DFT results

crystal; symmetry; system; theory; remark; result
AlBiS; Pnma; -; PBEsol; -; E_form -0.5 eV/atom
ScAl3N4; Amm2; C2 order; PBEsol; -; volume 11 Å³ per atom
Rh3Zn2Sb; P-3m1; -; HSE06; -; density of states within about 0.2 eV of the Fermi energy 0.290 states/eV per atom
Mo3Co2NiSi3; P3m1; +2% strain along the [1-100] axis, no transverse cell relaxation; AM05; -; density of states within about 0.2 eV of the Fermi energy 0.623 states/eV per atom
C3I3N3; R-3c; at a pressure of 4.5 GPa; LDA; -; calculated minimum direct band gap 1.449 eV
TiV3C3; R3m; +1.5% biaxial strain in the (0001) plane; r2SCAN; -; lattice strain Δd/d_0 of the (0001) planes -1.178 %
Ru9Ni; P-6m2; -; PET-OMat-S (machine-learned potential); without LO-TO splitting; maximum zone-center phonon frequency (no LO-TO splitting) 259 cm⁻¹
CdZn2BiSb; P-3m1; under biaxial strain of -1% in the (0001) plane; r2SCAN; -; "density of states within about 0.2 eV of the Fermi energy 0.293 states/eV per atom; E_strain 1.673 meV atom⁻¹; mean in-plane stress σ_∥ (positive = tensile) -0.969 GPa"
Sr2CdSeO6; Fm-3m; constrained to the Ba2CdSeO6 lattice; r2SCAN; -; "Voigt-Reuss-Hill Poisson ratio ν_VRH 0.312; longitudinal sound velocity v_l (polycrystalline) 5.298 km/s; isotropic aggregate V_S 2.771 km/s; elastic Debye temperature θ_D 385.5 K"
C2N2Se; Cmce; at a pressure of 8 GPa; HSE06+D3(BJ); -; softest optical mode frequency at q = 0 (negative if unstable) -32.45 cm⁻¹
Sr3AsClBr2; P4/mmm; -; WC; doubtful: it includes the strain energy of another functional's geometry; E_form -2.0 eV/atom
Zn6SSe2Te3; Pm; -1.5% biaxial strain in the (001) plane; PBEsol; -; average electron effective mass 0.10 mₑ